Calculations on Bi2RuAlO6 [R-3m] with DFT (r2SCAN) yield a formation energy from the elements of -1.61 eV atom⁻¹.
With HSE06+D3(BJ), we obtain for C2H3AuClN [P21/m] a threshold energy for strong absorption (10 per micrometer) of 4.721 eV, a R at 589 nm of 9.856 %, an optical constant n at 589 nm of 1.915, a k (589 nm) of 0.000, an optical constant n at 193 nm of 1.830 and a k (193 nm) of 0.919.